First-principles data

r2SCAN+rVV10 gives acetic acid adsorbed on hydroxylated anatase TiO2(001), with 4.7 terminal OH per nm² (coverage 0.78 per nm², intact) (remark: the real surface's reconstruction is left out) a net charge of the adsorbed species by Bader partitioning of 0.02 e and a ΔE_vac on adsorption of -0.35 eV.